Simulation summary

We ran HSE06 on Ag6 Al1 In1 (11-20) [R-3] (11.5 Å thick film) and found that its density of states within about 0.2 eV of the Fermi energy is 0.230 states/eV per atom.
We ran r2SCAN+D3(BJ) on Rh2 Y2 Zn1 [Immm] and found that its cell volume per atom is 19.5 Å³ per atom.